fluorite-type cobalt disilicide (space group Fm-3m), Al_Si, 1/16 substitution
functional: MACE-MPA-0 (machine-learned potential)
substitutional energy: 0.06 eV

Al2As4Ga3Sb (space group Cm), C_As (site 2 of 4), 1/12 substitution
functional: DFT (PBE)
remark: doubtful: it includes the strain energy of another functional's geometry
substitutional energy: 2.54 eV

WPt2 (space group Immm), Nb substituting for W, 1 in 9
functional: PET-OMAD-S (machine-learned potential)
substitutional energy: -1.15 eV

C2MoSi (space group P3m1), Fe_Mo (site 1 of 2), 1/8 substitution
functional: MACE-MPA-0 (machine-learned potential)
substitutional energy: 0.99 eV

Ge7Si3 (space group Cm), B_Si (site 3 of 3), 1/9 substitution
functional: r2SCAN meta-GGA
remark: doubtful: it includes the strain energy of another functional's geometry
substitutional energy: 0.90 eV

Ge5Si3 (space group P-43m), Al_Si, 1/12 substitution
functional: MACE-MPA-0 (machine-learned potential)
substitutional energy: 0.16 eV

magnesium gallate (space group I4_1/amd), In_Ga, 1/8 substitution
functional: DFT (PBE)
substitutional energy: 1.16 eV

CdF8Sr3 (space group Pm-3m), Ca_Cd, 1/4 substitution
functional: PET-OMat-S (machine-learned potential)
substitutional energy: -5.28 eV

C15 V2Zr (space group Fd-3m), Hf_Zr, 1/8 substitution
functional: SevenNet-0 (machine-learned potential)
substitutional energy: -0.14 eV

Ge5Si6Sn (space group P3m1), Mn_Si (site 4 of 6), 1/18 substitution
functional: PET-OMat-S (machine-learned potential)
substitutional energy: 1.47 eV

SSeSn (space group P6_3mc), As_Se, at a (0001) biaxial strain of +0.75% (ordered structure's axes), site fraction 1/8
functional: PET-OMat-S (machine-learned potential)
remark: doubtful: it includes the strain energy of another functional's geometry
substitutional energy: 1.46 eV

Mg2O5Zn3 (space group R3m), Al_Zn (site 2 of 3), 1/9 substitution
functional: DFT (PBE)
substitutional energy: -2.55 eV

MgYAg (space group P31m), Zr substituting for Y, 1 in 9
functional: r2SCAN meta-GGA
substitutional energy: 1.01 eV

hafnium titanate (space group Pmma), Pd_Ti, 1/4 substitution
functional: DFT (PBE)
substitutional energy: 8.97 eV

As2In3Sb (space group Pm), Cd_In (site 3 of 6), 1/12 substitution
functional: r2SCAN+D3(BJ)
remark: doubtful: it includes the strain energy of another functional's geometry
substitutional energy: 0.73 eV

antiperovskite AlCLa3, Sn_Al, 1/8 substitution
functional: MACE-MPA-0 (machine-learned potential)
substitutional energy: -1.51 eV